HfTi2Co4Sn2Sb in Imm2, (101) facet by DFT (PBEsol) -> specific surface energy 1.94 J/m²
Ni2MoSe5 in P3m1 by r2SCAN+rVV10 -> density ρ 6.64 g/cm^3, formation energy ΔE_cp relative to the most competing phases 52 meV/atom, atomization energy per atom 4.13 eV per atom, density of states at the Fermi energy 0.31 per eV per atom
Co3NiPt5 in Cmcm by r2SCAN meta-GGA -> bulk modulus B_0 228 GPa
ZnNi3O4 in Pm-3m by HSE06 hybrid DFT -> maximum local magnetic moment 1.68 μ_B, J_s 0.00 T, magnetic energy difference ΔE = E_other − E_FM (lowest-energy other order) -108 meV per magnetic atom
MnCo3 in Immm, (017) surface by r2SCAN meta-GGA -> specific surface energy 2.60 J/m²
Cu2NiWS6 in P21 by r2SCAN+rVV10 -> volume 20.1 Å³ per atom
chalcopyrite ZnSiN2 by r2SCAN meta-GGA -> net magnetization 0.00 μ_B/atom
Zr3Nb2Sn2Si in Fmm2 by r2SCAN meta-GGA -> density ρ 7.56 g/cm^3, formation energy ΔE_cp relative to the most competing phases 50 meV/atom, atomization energy per atom 5.74 eV per atom, density of states at the Fermi energy 0.63 per eV per atom